DFT results

a-InGaZnO₄ (cooling rate 3 K/ps), In atom (neighbours O at 2.15, 2.25, 2.26, 2.39 and 2.45 Å; nearest metal Ga at 3.10 Å; 1.84 Å from the defect) with the most spin in its sphere at an O vacancy (charge +1; the missing O was bonded to 3 In; nearest metals In at 1.8 Å, In at 2.3 Å, In at 2.4 Å, Ga at 2.9 Å and Ga at 3.5 Å); LAK on r2SCAN geometries (remark: a learned potential made the glass; it may ionize in a larger cell; this form is never the stable one in HSE06); integrated s spin density within the atom's PAW sphere: 0.149 electrons; atomic p spin population (PAW sphere): 0.058 electrons; d-orbital spin population in the atom's PAW sphere: 0.000 electrons